[DFT-PBEsol] Mg3SSe2 (Immm), pressurized to 2.5 GPa: lowest zone-centre optic mode frequency (negative when imaginary) = 112.5 cm-1, average κL at 300 K = 8.951 W/m-K, mean κ_lat of the monoisotopic crystal at T = 300 K = 9.167 W/m-K
[SevenNet-l3i5 (machine-learned potential)] CsCaCO3F (P-6m2): lowest zone-centre optic mode frequency (negative when imaginary) = -107.3 cm-1
[hybrid DFT (HSE06)] CaAg4Sb2 (R-3m): lowest zone-centre optic mode frequency (negative when imaginary) = 46.21 cm-1
[DFT (r2SCAN)] Al3NPAs (P3m1), pressurized to 16 GPa: lowest zone-centre optic mode frequency (negative when imaginary) = 61.54 cm-1
[vdW-DF2] KLiSO4 (F-43m): lowest zone-centre optic mode frequency (negative when imaginary) = -129.8 cm-1
[DFT-PBEsol] Ti2Bi (I4/mmm), +3% (100) biaxial strain: lowest zone-centre optic mode frequency (negative when imaginary) = 58.53 cm-1
[DFT-PBEsol] Fr2AgScBr2Cl4 (I4/mmm): lowest zone-centre optic mode frequency (negative when imaginary) = 27.38 cm-1, orientationally averaged electronic relative permittivity εr,∞ = 3.885, direction-averaged n(0) = 1.971, double refraction (ne − no) = 0.080
[PET-MAD-S 1.6+D3(BJ) (machine-learned potential)] RbClF2 (C2/m): lowest zone-centre optic mode frequency (negative when imaginary) = 104.6 cm-1